r2SCAN+U predicts that CuMgSnVO6 (space group P-1) has a ΔHf of -2.05 eV atom⁻¹.

r2SCAN gives PtCu₂Ge (space group P4/mmm) (treated as non-magnetic) a ΔHf of -0.12 eV atom⁻¹.

r2SCAN gives CrTaTi (space group P4₁22) a ΔHf of 0.06 eV atom⁻¹.

vdW-DF3-opt2 gives Sb₂Te₂S (space group R3̄m) a ΔHf of -0.19 eV atom⁻¹.

r2SCAN predicts that MnCa₂BaPHF₄ (space group R3m) has a ΔHf of -2.76 eV atom⁻¹.

r2SCAN+rVV10 gives Au₃V₂P₃ (space group C2/m) a ΔHf of -0.43 eV atom⁻¹.

r2SCAN+rVV10 gives SnC (space group R-3m) a ΔHf of 0.80 eV atom⁻¹.

r2SCAN gives HfLaO (space group P4/nmm) a ΔHf of -1.79 eV atom⁻¹.

r2SCAN gives LiPN₂ (space group P4₁2₁2) a ΔHf of -0.95 eV atom⁻¹.

HSE06 gives VMnSiO₅ (space group Cc) a ΔHf of -2.54 eV atom⁻¹.

r2SCAN gives ZnAu₆Mn (space group P6/mmm) a ΔHf of -0.05 eV atom⁻¹.

r2SCAN predicts that TaN2 (space group C2/m) has a ΔHf of -1.05 eV atom⁻¹.

r2SCAN gives AlIn₂O₄ (space group Cmcm) a ΔHf of -2.12 eV atom⁻¹.

r2SCAN gives Ge₂WO₅ (space group Pbcn) a ΔHf of -1.63 eV atom⁻¹.

r2SCAN predicts that Mn₄CN (space group P6̄m2) has a ΔHf of -0.09 eV atom⁻¹.

r2SCAN+rVV10 predicts that GaCu₅O₃S (space group P1̄) has a ΔHf of -0.79 eV atom⁻¹.

r2SCAN+rVV10 predicts that IrSn₂O₆ (space group R3̄m) has a ΔHf of -1.37 eV atom⁻¹.

r2SCAN gives MoZr₃N₅ (space group P2₁/m) a ΔHf of -1.53 eV atom⁻¹.

r2SCANh predicts that TiMn₂ZnSm₂Ba₂O₁₁ (space group P1) has a ΔHf of -2.92 eV atom⁻¹.

r2SCAN+U+rVV10 predicts that MoSeF₇ (space group P3m1) has a ΔHf of -2.18 eV atom⁻¹.

r2SCAN gives NpNaKO₃ (space group Pmma) a ΔHf of -2.40 eV atom⁻¹.

r2SCAN predicts that InGdO₂ (space group C2/m) has a ΔHf of -2.65 eV atom⁻¹.

r2SCAN+rVV10 gives Zr₂YTe₃ (space group Cm) a ΔHf of -1.20 eV atom⁻¹.

r2SCAN+rVV10 predicts that ZrSbAs (space group C2/m) has a ΔHf of -0.77 eV atom⁻¹.

r2SCAN+U+rVV10 predicts that CoWO4(CO2) (space group Pc) has a ΔHf of -1.61 eV atom⁻¹.

r2SCAN+U predicts that Fe₄MnCaO₈ (space group F4̄3m) has a ΔHf of -1.96 eV atom⁻¹.

r2SCAN+rVV10 gives Ga₂Ag₃P₃ (space group P1) a ΔHf of -0.20 eV atom⁻¹.

r2SCAN gives MnInSi (space group P21) a ΔHf of -0.07 eV atom⁻¹.

r2SCAN gives CrIrSi2 (space group P21/c) a ΔHf of -0.45 eV atom⁻¹.

r2SCAN+rVV10 predicts that VLa₂Te₅ (space group P1̄) has a ΔHf of -1.36 eV atom⁻¹.

r2SCAN predicts that Ru₂TiCrBa₃RbO₁₂ (space group Cmme) has a ΔHf of -2.37 eV atom⁻¹.

r2SCAN gives ZrSc₄N₂ (space group P3m1) a ΔHf of -1.24 eV atom⁻¹.